Task: estimate the HSEsol result for a sheet of Ge4H.
Answer: electron affinity (EA) 4.13 eV

Task: estimate the DFT (PBEsol) result for In3Al5N8 [P3m1].
Answer: computed widest band gap in the vicinity of the Fermi level 0.394 eV and computed energy gap between occupied and unoccupied states 0.394 eV

Q: What does DFT (PBE) give for the (111) surface of ruthenium [Fm-3m] (4.4-Å-thick slab)?
A: The surface formation energy is 2.24 J m⁻².

Task: estimate the PET-MAD-S 1.6+D3(BJ) (machine-learned potential) result for a sheet of arsenic selenide [P21/c] (layer count 2).
Answer: cleaving energy 0.37 J m⁻²

Task: estimate the DFT (r2SCAN) result for the (11-20) surface of AlAsGaN [P3m1] (9.0-Å-thick slab).
Answer: electron affinity (EA) 4.61 eV

Q: What does DFT (r2SCAN) give for ClI3K4 [Im-3m]?
A: The ΔH_f is -1.84 eV per atom.

Q: What does DFT (r2SCAN) give for the (110) surface of IrLaP [I41md] (7.3-Å-thick slab)?
A: The surface formation energy is 1.15 J m⁻².

Q: What does DFT (LDA) give for orthorhombic magnesium germanium nitride?
A: The average volume per atom is 11.5 A^3/atom.

Q: What does DFT (PBEsol) give for the (100) surface of Ge2MoSi2W [C2/m] (4.0-Å-thick slab)?
A: The surface formation energy is 2.02 J m⁻².

Task: estimate the DFT (PBE) result for the (100) surface of Al3AsP2 [Imm2] (11.8-Å-thick slab).
Answer: average nearest-neighbor distance 2.376 Å, extent of the slab's atomic coordinates along the surface normal 10.47 Å and shortest nearest-neighbor distance 2.332 Å

Q: What does DFT (PBEsol) give for a neutral O-site vacancy (VO) (next to 1 Ge) in GeHf2O8Si [I-4] (24-atom supercell, elemental reference states) (remark: doubtful: it includes the strain energy of another functional's geometry)?
A: The energy of formation is 4.17 eV.

Q: What does PBE+D3(BJ) give for Re incorporated on the Mo sublattice (ReMo) in MoS3SeW [P3m1] (1/4 substitution)?
A: The computed widest band gap in the vicinity of the Fermi level is 0.452 eV and the computed energy gap between occupied and unoccupied states is 0.000 eV.

Task: estimate the DFT (LDA) result for Br incorporated on the S sublattice (BrS) (site 1 of 4) in Hf3S8Zr [C2/m] (6.25% Br doping) (remark: doubtful).
Answer: net spin magnetic moment per cell 0.281 μB and maximum local spin moment 0.023 μB

Task: estimate the DFT (PBEsol) result for the (001) surface of gallium bismuthide [P4/nmm] (18.8-Å-thick slab).
Answer: average nearest-neighbor distance 2.916 Å, extent of the slab's atomic coordinates along the surface normal 17.59 Å and shortest nearest-neighbor distance 2.867 Å

Q: What does HSE06@PBE give for the (10-10) surface of AsCaLi [P-62m] (18.6-Å-thick slab)?
A: The computed electronic band gap is 1.46 eV.

Task: estimate the DFT (PBEsol) result for neutral interstitial O (O_{i}) in hexagonal-diamond germanium [P63/mmc] (+1.2% biaxial (0001) strain, 36-atom supercell, elemental reference states).
Answer: energy of formation -1.47 eV